Calculated properties

PBEsol run on Au2CdSiSeTe3 in Cm, on the lattice of Ag2CdSiSeTe3 (remark: without LO-TO splitting) finished: highest zone-center phonon frequency = 346 cm⁻¹